Simulation summary

- ordered Sn0.5Ge0.5Se (space group Pmn21, orthorhombic), (010) biaxial strain, ε = +1.2%: rev-vdW-DF2 longest distance from Se to its first shell of neighbours 2.812 Å, strain normal to the (010) plane -0.611 %
- Cd3SSe2 (space group Cm, monoclinic), -1.5% axial strain in the [001] direction: r2SCAN longest distance from Se to its first shell of neighbours 2.671 Å, mean transverse strain 0.488 %
- monoclinic elemental selenium (space group P21/c, monoclinic), (001) biaxial strain, ε = -1%: r2SCAN+D3(BJ) longest distance from Se to its first shell of neighbours 2.359 Å
- Sn2PtS3Se3 (space group Cm), +2.4% biaxial strain in the (001) plane: r2SCAN+rVV10 longest distance from Se to its first shell of neighbours 2.712 Å, strain normal to the (001) plane -3.181 %
- tetraindium triselenide (In4Se3) (space group Pnnm, orthorhombic), (001) biaxial strain, ε = +2.4%: PBEsol longest distance from Se to its first shell of neighbours 3.129 Å, strain normal to the (001) plane -1.826 %
- BiSbSe3 (space group Cm, monoclinic), 3 GPa: PBE+D3(BJ) longest distance from Se to its first shell of neighbours 3.042 Å, change in volume -7.282 %
- ordered WSe0.25Te1.75 (space group Pm, monoclinic), (001) biaxial strain, ε = -3%: PBE+D3(BJ) longest distance from Se to its first shell of neighbours 2.644 Å, strain normal to the (001) plane 3.601 %
- TeSe5 (space group P1, triclinic): PBEsol longest distance from Se to its first shell of neighbours 2.643 Å